{"compound": "ordered W0.5Mo0.5Se2", "system": "ultrathin sheet, uniaxial ΔL/L0 = +2.25% along the in-plane direction orthogonal to a shortest lattice vector", "method": "HSEsol", "theoretical energy band gap [eV]": 1.89}
{"compound": "Ru3IrO8", "space_group": "Cmmm", "system": "-1% biaxial strain in the (010) plane", "method": "LAK", "atomic volume [Å³ per atom]": 10.7}
{"compound": "ScCu2", "space_group": "I4/mmm", "method": "PW91", "atomic volume [Å³ per atom]": 14.9}
{"compound": "L21 GaCo2Mn", "method": "PBEsol", "electronic DOS in a window of about ±0.2 eV centered on the Fermi energy [states/eV per atom]": 0.547, "mean Fermi velocity ⟨vF⟩ [10⁵ m/s]": 2.048, "spin polarization near EF [%]": 75.75, "highest spin moment of any atom [μB]": 2.575, "measured": "ordered moment 3 μB (L21, for Mn)"}
{"compound": "ordered In0.2Ga0.4Al0.4Sb", "space_group": "#44", "system": "biaxially strained by -2% in the (100) plane", "method": "PBEsol", "longest center-to-vertex distance in the Sb coordination polyhedron [Å]": 2.772, "strain component in the direction normal to (100) [%]": 1.401}
{"compound": "ordered AlAs0.5Sb0.5", "space_group": "#216", "method": "PBEsol", "cell length a [Å]": 11.86, "crystal density [g/cm³]": 3.995, "mean distance to the closest neighbouring atom [Å]": 2.529, "shortest Al–X distance (X in the first shell) [Å]": 2.496, "longest center-to-vertex distance in the Al coordination polyhedron [Å]": 2.638}
{"compound": "ordered Sn0.5Ge0.5O", "system": "ultrathin sheet, uniaxial strain of +1.2% parallel to the shortest primitive vector", "method": "PBE", "cell length a [Å]": 5.117, "b-axis lattice constant [Å]": 5.492, "mean distance to the closest neighbouring atom [Å]": 1.994, "vertical height h between the lowest and highest atoms [Å]": 2.560, "shortest Ge–X distance (X in the first shell) [Å]": 1.933, "longest center-to-vertex distance in the Ge coordination polyhedron [Å]": 1.984}
{"compound": "VTaN2", "space_group": "#25", "method": "PBEsol", "remark": "without LO-TO splitting", "maximum zone-center phonon frequency (no LO-TO splitting) [cm⁻¹]": 647}